the gas-phase dissociative ionization e⁻ + ZnMe(GeH3) → Zn(GeH3) + CH3⁺ + 2 e⁻ was studied in PBE0-D3(BJ)//ωB97X-D3(BJ) (remark: not checked against measurements), where its thermochemical threshold energy at 0 K equals 12.87 eV.

the gas-phase dissociative ionization e⁻ + Cu(NEtMe) → Cu + NEtMe⁺ (rearranged) + 2 e⁻ was studied in CCSD(T)//ωB97X-D3(BJ) (remark: not checked against measurements), where its thermochemical threshold energy at 0 K equals 7.38 eV.

the gas-phase dissociative ionization e⁻ + RuCp(allyl) → Ru(allyl) + Cp⁺ + 2 e⁻ was studied in ωB97M-V//ωB97X-D3(BJ) (remark: not checked against measurements), where its thermochemical threshold energy at 0 K equals 12.65 eV.

the gas-phase dissociative ionization e⁻ + Ti(iPr)(OMe)3 → Ti(iPr)(OMe)2 + OCH3⁺ (rearranged) + 2 e⁻ was studied in PBE0-D3(BJ)//ωB97X-D3(BJ) (remark: not checked against measurements), where its thermochemical threshold energy at 0 K equals 11.64 eV.

H⁻ formation from gaseous RuHCl₃ by electron-induced ion-pair dissociation, leaving RuCl₃⁺ was studied in PBE0-D3(BJ)//ωB97X-D3(BJ) (remark: not checked against measurements; a ground state's spin is unsure), where its thermochemical threshold energy at 0 K equals 11.12 eV.

the ion-pair process e⁻ + MnI(CO) → [MnI]⁻ + [CO]⁺ + e⁻ (gas phase) was studied in ωB97M-V//ωB97X-D3(BJ) (remark: not checked against measurements), where its thermochemical threshold energy at 0 K equals 13.13 eV.

the gas-phase dissociative ionization e⁻ + NiCpH → NiH⁺ + Cp + 2 e⁻ was studied in ωB97M-V//ωB97X-D3(BJ) (remark: not checked against measurements; unsure, as CCSD(T) disagrees), where its thermochemical threshold energy at 0 K equals 11.29 eV.

the gas-phase dissociative electron attachment e⁻ + iBu → iPr + CH2⁻ (parent molecule: isobutyl radical) was studied in PBE0-D3(BJ)//ωB97X-D3(BJ) (remark: not checked against measurements), where its thermochemical threshold energy at 0 K equals 3.47 eV.

the fragmentation of gaseous TeH(NCO) into TeH and NCO⁻ upon electron capture was studied in ωB97M-V//ωB97X-D3(BJ) (remark: not checked against measurements), where its thermochemical threshold energy at 0 K equals -1.13 eV.

Within PBE0-D3(BJ)//ωB97X-D3(BJ), the gas-phase dissociative electron attachment e⁻ + Ta(NtBu)(NMe2)2 → Ta(NtBu)(NMe2)⁻ + NMe2 (remark: not checked against measurements) is found to have a thermochemical threshold energy at 0 K of 3.36 eV.

Within ωB97M-V//ωB97X-D3(BJ), F⁻ formation from gaseous SiFClI by electron-induced ion-pair dissociation, leaving SiClI⁺ (remark: not checked against measurements) is found to have a thermochemical threshold energy at 0 K of 10.34 eV.

Within CCSD(T)//ωB97X-D3(BJ), the ionizing electron–NbO(OH) collision in the gas phase that yields the NbO cation, a neutral OH fragment and 2 free electrons (remark: not checked against measurements; some of this molecule's thresholds have a large triples correction) is found to have a thermochemical threshold energy at 0 K of 11.85 eV.

Within CCSD(T)//ωB97X-D3(BJ), the gas-phase dissociative ionization e⁻ + HfMeCl2 → HfCl2⁺ + CH3 + 2 e⁻ (remark: not checked against measurements) is found to have a thermochemical threshold energy at 0 K of 10.65 eV.

the ion-pair process e⁻ + Pt(C₂H₄)(CO)₃ → [Pt(C₂H₄)(CO)₂]⁻ + [CO]⁺ + e⁻ (gas phase) was studied in B2GP-PLYP-D3(BJ)//ωB97X-D3(BJ) (remark: not checked against measurements), where its thermochemical threshold energy at 0 K equals 13.93 eV.

the gas-phase ion-pair formation e⁻ + SiH2(OtBu) → SiH(OtBu)⁺ + H⁻ + e⁻ was studied in r2SCAN-D4//ωB97X-D3(BJ) (remark: not checked against measurements), where its thermochemical threshold energy at 0 K equals 9.63 eV.

free-electron attachment to gas-phase Te(CF₃) producing the atomic tellurium anion and neutral CF₃ was studied in r2SCAN-D4//ωB97X-D3(BJ) (remark: not checked against measurements), where its thermochemical threshold energy at 0 K equals 0.13 eV.

the gas-phase dissociative ionization e⁻ + TeCl(NHMe) → Te(NHMe)⁺ + Cl + 2 e⁻ was studied in B2GP-PLYP-D3(BJ)//ωB97X-D3(BJ) (remark: not checked against measurements; a ground state's spin is unsure), where its thermochemical threshold energy at 0 K equals 10.41 eV.

the gas-phase dissociative electron attachment e⁻ + MoCl(NCMe)2 → Mo(NCMe)2⁻ + Cl (NCMe: acetonitrile) was studied in PBE0-D3(BJ)//ωB97X-D3(BJ) (remark: not checked against measurements), where its thermochemical threshold energy at 0 K equals 3.58 eV.

the gas-phase ion-pair formation e⁻ + InMe2(Me-amd) → InMe(Me-amd)⁺ + CH3⁻ + e⁻ (Me-amd: N,N'-dimethylacetamidinato) was studied in PBE0-D3(BJ)//ωB97X-D3(BJ) (remark: not checked against measurements), where its thermochemical threshold energy at 0 K equals 8.15 eV.

the gas-phase dissociative electron attachment e⁻ + GeH2(NMe3) → GeH(NMe3) + H⁻ was studied in r2SCAN-D4//ωB97X-D3(BJ) (remark: not checked against measurements), where its thermochemical threshold energy at 0 K equals 2.26 eV.

Within ωB97M-V//ωB97X-D3(BJ), the reaction Pt(CO)₂(PF₃)(g) + e⁻ → Pt(CO)₂(g) + PF₃⁺(g) + 2e⁻ (remark: not checked against measurements) is found to have a thermochemical threshold energy at 0 K of 12.45 eV.

the gas-phase dissociative electron attachment e⁻ + AlCl(NHtBu) → AlCl + NHtBu⁻ was studied in ωB97M-V//ωB97X-D3(BJ) (remark: not checked against measurements), where its thermochemical threshold energy at 0 K equals 1.30 eV.

dissociative electron capture by gaseous AlH₂Br to give AlHBr + H⁻ was studied in B2GP-PLYP-D3(BJ)//ωB97X-D3(BJ) (remark: not checked against measurements), where its thermochemical threshold energy at 0 K equals 2.93 eV.

the gas-phase dissociative ionization e⁻ + ICl3 → ICl2⁺ + Cl + 2 e⁻ was studied in B2GP-PLYP-D3(BJ)//ωB97X-D3(BJ) (remark: not checked against measurements), where its thermochemical threshold energy at 0 K equals 10.51 eV.